First-principles data

Within RPBE//r2SCAN+rVV10, the etch step CH3F(g) → CH3 (on 1 Al and 2 Ni) + F (on 1 Al) (CH3F breaking its C-F bond) on (110)-oriented NiAl with a clean surface (0.92 nm² supercell) (remark: not checked against measurements) is found to have a reactant adsorption energy before reaction (negative means binding) of 0.15 eV and a reaction energy with the separated reactants as the zero of energy of -0.76 eV.

Within ωB97M-V//r2SCAN+rVV10, the etch step (*O)2SiF2 + H2O(g) → (*O)SiF2(OH) + *OH (H2O breaking the Si-O back bond; once the site has reacted with 1 HF) on amorphous SiO2 surface with 4.1 OH nm⁻² (site with one Si atom initially bonded to two F (1.57, 1.57 Å) and two O (1.61, 1.61 Å), 1.45 nm² surface cell) (remark: not checked against measurements; one patch of a glass that a learned potential made; one site of one small amorphous model; the surface is metastable, as it has a lower form) is found to have a reactant adsorption energy before reaction (negative means binding) of -0.73 eV, a reaction energy with the separated reactants as the zero of energy of -0.36 eV and an energy of reaction at the most stable site found, referenced to the separated reactants of -0.51 eV.

The reaction Si3H8(g) + H* → Si2H5* + SiH4(g) (exchange with a surface group; the molecule's Si atom gives one of its own H atoms to the leaving group, and takes the surface's) at a surface Si atom on H-covered Si(110) (1.25 nm² supercell) was studied in r2SCAN+rVV10 (remark: not checked against measurements), where its reactant adsorption energy (negative if bound) equals -0.31 eV, its reaction energy ΔE, separated reactants → separated products equals -0.21 eV, its E_rxn with the gaseous product still adsorbed, relative to the separated reactants equals -0.37 eV and its energy required to desorb the gaseous product equals 0.15 eV.

The reaction InCH3(g) + H* → InH(CH3)* (insertion in a surface bond) at a surface P atom on H:In0.5Ga0.5P(001)-2×2 (one H per dimer, 1.28 nm² cell) was studied in r2SCAN+rVV10 (remark: not checked against measurements; one random arrangement of the alloy), where its reactant adsorption energy (negative if bound) equals -0.89 eV and its reaction energy with the separated reactants as the zero of energy, to the product equals -1.31 eV.

The etch step (*N)2(*NH)Si(OH) + HF(g) → (*N)2(*NH)SiF + H2O(g) (HF replacing OH, with a neighbouring group of the surface as the proton's relay) on β-Si3N4(0001) with surface group densities of 6.0 nm⁻² for OH and 6.0 nm⁻² for NH (cell area 1.50 nm²) was studied in r2SCAN+rVV10 (remark: not checked against measurements; the surface is metastable, as it has a lower form), where its E_ads of the reactant (negative if bound) equals -0.59 eV, its overall reaction energy (isolated reactants to isolated products) equals -0.32 eV, its energy of reaction from infinitely separated reactants to surface-bound products prior to desorption equals -0.88 eV and its E_des of the gaseous product equals 0.56 eV.

Within HSE06-D3(BJ)//r2SCAN+rVV10, the reaction GaH(g) + H* → GaH2* (insertion in a surface bond) at a surface N atom on H-covered (000-1) surface of GaN (3/4 ML H, 1.05 nm² supercell) (remark: not checked against measurements) is found to have a reactant adsorption energy (negative if bound) of -1.64 eV and a reaction energy with the separated reactants as the zero of energy, to the product of -1.71 eV.

Within RPBE//r2SCAN+rVV10, the reaction Ge2H6(g) + Cl* → GeH3* + GeH3Cl(g) (exchange with a surface group; the two bonds swap partners) at a surface Ge atom next to Ge on Cl-terminated Si(001)-(2×1) (2.36 nm² supercell) (remark: not checked against measurements) is found to have a reactant adsorption energy (negative if bound) of 0.15 eV, a reaction energy ΔE, separated reactants → separated products of -0.13 eV and an E_rxn with the gaseous product still adsorbed, relative to the separated reactants of 1.06 eV.

The reaction SbH3(g) → SbH2* + H* (dissociative adsorption) at neighbouring atoms of two dimers in one row (bare Ge and bare Ge) on clean (001) surface of germanium with 2×1 periodicity (2.56 nm² supercell) was studied in RPBE//r2SCAN+rVV10 (remark: not checked against measurements), where its reactant adsorption energy (negative if bound) equals -0.18 eV and its reaction energy with the separated reactants as the zero of energy, to the product equals -0.94 eV.